{"compound": "HfN", "space_group": "Fm-3m", "system": "randomly placed Cu atoms on Hf sites, 12.0 per 100 lattice sites, or 24% of the Hf sites", "method": "GGA-PBEsol", "remark": "the lattice partly rebuilt itself on relaxing; not fully relaxed", "shortest distance from Cu to the nearest Cu [Å]": 2.40, "shortest distance from Cu to the nearest Hf [Å]": 2.62, "shortest distance from Cu to the nearest N [Å]": 1.82, "shortest distance from Hf to the nearest Hf [Å]": 3.04, "shortest distance from Hf to the nearest N [Å]": 2.00, "shortest distance from N to the nearest N [Å]": 2.83}